Computed values

At the r²SCAN on r²SCAN+rVV10 geometries level, a Br atom (bonded to Ti, and to 3 Mo of the surface; one of 2 alike) of intact adsorbed TiBr4 on pristine Mo(110) (surface coverage 0.89 nm⁻²) (remark: partly dissociated, with a bond stretched by over 18%; at best metastable, as a reacted form is lower) shows a Bader charge of Br (ground state) of -0.60 e, a Bader charge of Br (with the core hole, counting its charge) of -0.10 e and an adsorbate's gain of Bader electrons with the core hole (which overstates the charge transfer) of 0.61.